First-principles data

## amorphous InGaZnO4, Zn atom (bonded to 4 O at 1.92 to 2.12 Å), defect-free, quenched sample 4
r²SCAN results
remark: such values missed their lab check; a learned potential made the glass
quadrupole coupling C_Q of ⁶⁷Zn: 27.3 MHz
field-gradient asymmetry η: 0.43